Compound	Case	Method	Remark	Result
a-SiO2 bearing 4.1 Si–CH3 groups per nm²	one impact of a neutral 25 eV H atom, incident along the normal, aimed at a point 0.1 Å from the highest Si atom, on a line that passes 1.28 Å from H 1.7 Å above the top and 1.40 Å from C 0.8 Å above the top, slab at 0 K, at the moment of the greatest force on the projectile	r2SCAN molecular dynamics	the pseudopotentials make the closest collision's repulsion too low; one trajectory, not a mean; a learned potential made the glass	d(projectile–nearest Si) 0.71 angstrom; projectile depth below the topmost host atom (negative if above) -0.25 angstrom; kinetic energy of the projectile 0.82 eV
MgO (magnesium oxide)	Ga at the Mg position neighboring Li at the Mg position (GaMg–LiMg), charge +1, spin 1/2, about Cs symmetry, nucleus: Ga with 6 O at 1.99 to 2.06 Å, part of the defect, 3.61 Å from the atom with the most spin	r2SCAN on HSE06 geometries	HSE06, which gave the structure, may spread the hole too far; the isotropic part lacks core polarization; in a test radical the isotropic part was over 25% off the all-electron value	⁶⁹Ga isotropic hyperfine coupling -6.54 MHz; ⁶⁹Ga anisotropic hyperfine parameter b (A∥ = a + 2b) 0.24 MHz